First-principles data

Formula & Space group & Theory & Computed Eg sampled on the k-grid (possibly larger than the full-zone gap, set to 0 when less than 0.1 eV) [eV] \\
\hline
BaCoGe₂O₆ & C2/c, no. 15 & PBE+U & 2.41 \\